Simulation summary

Calculations on dicarbonyl(methylcyclopentadienyl)(nitrosyl)molybdenum adsorbed on a full inhibitor layer of aniline (bound by aniline → C6H6N* + ½ H2; 4.5 per nm²), less one molecule per cell, on bare TiN(100) (1.78 nm² cell, gas at 10 Pa) with transition-state theory on optB88-vdW//r2SCAN+rVV10 (remark: not checked against measurements; its electronic state is in doubt; with estimated vibrations) yield a base-10 logarithm of the equilibrium fractional coverage of the intact adsorbate at 250 °C, without reactions of -5.7.
With HSE06-D3(BJ)//r2SCAN+rVV10, we obtain for the reaction C11H19O2* + H2O → Hthd + OH* at a full inhibitor layer of 2,2,6,6-tetramethyl-3,5-heptanedione (enol) (bound by Hthd + OH* → C11H19O2* + H2O; 1.7 per nm²) on amorphous HfO2 with 6.7 OH per nm² (1.19 nm² cell) (remark: r2SCAN+rVV10 missed its lab check on layers' densities and losses; crowded by its periodic images; one patch of a glass that a learned potential made) an E_TS − E_IS, with the adsorbed state as initial state (IS) of 1.91 eV and a transition-state level, with the zero of energy at the separated reactants of 0.89 eV.
Calculations on HCl adsorbed on a full inhibitor layer of acetic acid (bound by AcOH + OH* → C2H3O2* + H2O; 0.7 per nm²) on methylated amorphous SiO2 (a model of SiOCH), with 2.8 Si-CH3 and 1.4 OH per nm² (1.45 nm² cell) with transition-state theory on rev-vdW-DF2//r2SCAN+rVV10 (remark: r2SCAN+rVV10 missed its lab check on layers' densities and losses; one patch of a glass that a learned potential made; the slab may have a lower form) yield an Arrhenius E_a for molecular desorption at 250 °C of 0.27 eV, a log10 k_des (k_des in s⁻¹) for desorption of the intact molecule at 150 °C of 11.4, a log10 k_des (k_des in s⁻¹) for desorption of the intact molecule at 250 °C of 12.0, a log10 k_des (k_des in s⁻¹) for desorption of the intact molecule at 350 °C of 12.4 and a log10 k_des (k_des in s⁻¹) for desorption of the intact molecule at 450 °C of 12.7.
Calculations on H2 adsorbed on a full inhibitor layer of CF3COOH (bound by CF3COOH → C2O2F3* + ½ H2; 6.1 per nm²) on clean Cu(111) (1.48 nm² cell) with RPBE//r2SCAN+rVV10 (remark: r2SCAN+rVV10 missed its lab check on layers' densities and losses) yield an adsorption energy for molecular (undissociated) adsorption, negative if favourable of 0.58 eV.